Calculated properties

Q: What does r2SCAN+rVV10 give for one Zn atom on free-standing monolayer 1H-MoS2 with two S vacancies, one in each face and as close as they can be (where it lands, in a periodic sheet of 79 atoms)?
A: The highest filled level relative to the vacuum (on the atom's side) is -5.33 eV and the lowest empty level relative to the vacuum (on the atom's side) is -4.60 eV.

Task: estimate the HSE06+rVV10 on r2SCAN+rVV10 geometries result for one Mg atom on free-standing monolayer h-BN with a 21.8° tilt boundary of pentagons and heptagons, with B-B bonds (where it lands from above, in a periodic sheet of 96 atoms) (remark: the cell has a second, opposite boundary).
Answer: highest filled level relative to the vacuum (on the atom's side) -4.77 eV and lowest empty level relative to the vacuum (on the atom's side) -2.17 eV

Task: estimate the HSE06+rVV10 on r2SCAN+rVV10 geometries result for single Cr atom on free-standing monolayer 1H-MoSe2 with one Se of the top layer substituted by O (relaxed adsorption geometry, approach from above, periodic sheet of 81 atoms).
Answer: highest filled level relative to the vacuum (on the atom's side) -4.21 eV and lowest empty level relative to the vacuum (on the atom's side) -3.82 eV

Task: estimate the HSE06+rVV10 on r2SCAN+rVV10 geometries result for 1T-HfSe2 monolayer, free-standing, with one top-side Se point vacancy and one Y atom (relaxed adsorption geometry, approach from above, periodic sheet of 47 atoms) (remark: the spin state depends on the k-mesh).
Answer: highest filled level relative to the vacuum (on the atom's side) -4.38 eV and lowest empty level relative to the vacuum (on the atom's side) -4.10 eV

Q: What does r2SCAN+rVV10 give for single Al atom on a pristine 2D InSe sheet, one monolayer thick and freestanding (adatom at its adsorption site, supercell with 64 sheet atoms) (remark: the spin state depends on the k-mesh)?
A: The highest filled level relative to the vacuum (on the atom's side) is -4.03 eV and the lowest empty level relative to the vacuum (on the atom's side) is -3.96 eV.

Task: estimate the r2SCAN+rVV10 result for single iron adatom on suspended monolayer HfS2 (1T polytype) without defects (adatom at its adsorption site, supercell with 48 sheet atoms).
Answer: highest filled level relative to the vacuum (on the atom's side) -5.79 eV and lowest empty level relative to the vacuum (on the atom's side) -4.83 eV

Q: What does r2SCAN+rVV10 give for single gold adatom on suspended monolayer PtSe2 (1T polytype) without defects (adatom at its adsorption site, supercell with 48 sheet atoms) (remark: the spin state depends on the k-mesh)?
A: The highest filled level relative to the vacuum (on the atom's side) is -5.24 eV and the lowest empty level relative to the vacuum (on the atom's side) is -4.93 eV.

Task: estimate the HSE06+rVV10 on r2SCAN+rVV10 geometries result for pristine monolayer hexagonal BN (h-BN), free-standing, with a single strontium atom on it (adatom at its adsorption site, supercell with 72 sheet atoms).
Answer: highest filled level relative to the vacuum (on the atom's side) -3.58 eV and lowest empty level relative to the vacuum (on the atom's side) -1.37 eV

Task: estimate the r2SCAN+rVV10 result for one Ga atom on free-standing pristine monolayer InSe (where it lands, in a periodic sheet of 64 atoms) (remark: the spin state depends on the k-mesh).
Answer: highest filled level relative to the vacuum (on the atom's side) -3.95 eV and lowest empty level relative to the vacuum (on the atom's side) -3.89 eV

Q: What does r2SCAN+rVV10 give for single Mg atom on a pristine 2D InSe sheet, one monolayer thick and freestanding (adatom at its adsorption site, supercell with 64 sheet atoms)?
A: The highest filled level relative to the vacuum (on the atom's side) is -4.31 eV and the lowest empty level relative to the vacuum (on the atom's side) is -3.84 eV.

Q: What does HSE06+rVV10 on r2SCAN+rVV10 geometries give for Mn single atom on free-standing 1L h-BN with a four-atom vacancy cluster (one N plus three neighbours) whose 6 rim atoms are substituted by O (adatom at its adsorption site, supercell with 68 sheet atoms)?
A: The highest filled level relative to the vacuum (on the atom's side) is -3.92 eV and the lowest empty level relative to the vacuum (on the atom's side) is -1.32 eV.

Task: estimate the HSE06+rVV10 on r2SCAN+rVV10 geometries result for single calcium adatom on suspended monolayer WSe2 (1H polytype) without defects (adatom at its adsorption site, supercell with 81 sheet atoms) (remark: the spin state depends on the k-mesh).
Answer: highest filled level relative to the vacuum (on the atom's side) -3.56 eV and lowest empty level relative to the vacuum (on the atom's side) -3.25 eV

Q: What does HSE06+rVV10 on r2SCAN+rVV10 geometries give for lone Cu atom on a substrate-free h-BN monolayer having a divacancy (adatom at its adsorption site, supercell with 70 sheet atoms)?
A: The highest filled level relative to the vacuum (on the atom's side) is -6.44 eV and the lowest empty level relative to the vacuum (on the atom's side) is -4.58 eV.

Task: estimate the HSE06+rVV10 on r2SCAN+rVV10 geometries result for single antimony adatom on suspended monolayer WSe2 (1H polytype) without defects (adatom at its adsorption site, supercell with 81 sheet atoms).
Answer: highest filled level relative to the vacuum (on the atom's side) -5.51 eV and lowest empty level relative to the vacuum (on the atom's side) -3.50 eV

Task: estimate the HSE06+rVV10 on r2SCAN+rVV10 geometries result for Ta adatom on freestanding h-BN monolayer with a one-ring, six-atom pore, 6 rim atoms each bonded to one H (adatom at its adsorption site, supercell with 72 sheet atoms).
Answer: highest filled level relative to the vacuum (on the atom's side) -4.30 eV and lowest empty level relative to the vacuum (on the atom's side) -2.24 eV

Task: estimate the HSE06+rVV10 on r2SCAN+rVV10 geometries result for Na adatom on suspended single-layer 1H-MoS2 with a single Nb_Mo substitution (adatom at its adsorption site, supercell with 81 sheet atoms).
Answer: highest filled level relative to the vacuum (on the atom's side) -5.61 eV and lowest empty level relative to the vacuum (on the atom's side) -3.46 eV

Task: estimate the r2SCAN+rVV10 result for Cr adatom on freestanding h-BN monolayer with a one-ring, six-atom pore, 6 rim atoms each bonded to one H (adatom at its adsorption site, supercell with 72 sheet atoms).
Answer: highest filled level relative to the vacuum (on the atom's side) -4.08 eV and lowest empty level relative to the vacuum (on the atom's side) -1.82 eV

Task: estimate the HSE06+rVV10 on r2SCAN+rVV10 geometries result for one Rh atom on free-standing pristine monolayer h-BN, at 6% biaxial tension (adatom at its adsorption site, supercell with 72 sheet atoms).
Answer: highest filled level relative to the vacuum (on the atom's side) -5.28 eV and lowest empty level relative to the vacuum (on the atom's side) -2.61 eV

Q: What does r2SCAN+rVV10 give for K adatom on free-standing 1H-MoS2 monolayer with a MoS_3 vacancy cut from the upper face, one Mo removed with three of its S neighbours (relaxed adsorption geometry, approach from above, periodic sheet of 77 atoms)?
A: The highest filled level relative to the vacuum (on the atom's side) is -4.77 eV and the lowest empty level relative to the vacuum (on the atom's side) is -4.34 eV.

Q: What does HSE06+rVV10 on r2SCAN+rVV10 geometries give for one Mn atom on free-standing pristine hexagonal bilayer SiO2 (where it lands, in a periodic sheet of 84 atoms)?
A: The highest filled level relative to the vacuum (on the atom's side) is -4.67 eV and the lowest empty level relative to the vacuum (on the atom's side) is -2.29 eV.

Task: estimate the r2SCAN+rVV10 result for one W atom on free-standing monolayer 1H-MoS2 with three empty S columns about one ring (where it lands, in a periodic sheet of 75 atoms).
Answer: highest filled level relative to the vacuum (on the atom's side) -5.61 eV and lowest empty level relative to the vacuum (on the atom's side) -4.80 eV

Task: estimate the r2SCAN+rVV10 result for one Bi atom on free-standing pristine monolayer 1T-PtSe2 (where it lands, in a periodic sheet of 48 atoms).
Answer: highest filled level relative to the vacuum (on the atom's side) -5.07 eV and lowest empty level relative to the vacuum (on the atom's side) -4.57 eV

Q: What does r2SCAN+rVV10 give for one Fe atom on free-standing monolayer 1T-SnS2 with two S vacancies, one in each face and as close as they can be (where it lands, in a periodic sheet of 46 atoms)?
A: The highest filled level relative to the vacuum (on the atom's side) is -6.05 eV and the lowest empty level relative to the vacuum (on the atom's side) is -5.16 eV.

Q: What does HSE06+rVV10 on r2SCAN+rVV10 geometries give for Co adatom on freestanding h-BN monolayer with a one-ring, six-atom pore, 6 rim atoms each bonded to one H (adatom at its adsorption site, supercell with 72 sheet atoms)?
A: The highest filled level relative to the vacuum (on the atom's side) is -4.08 eV and the lowest empty level relative to the vacuum (on the atom's side) is -2.19 eV.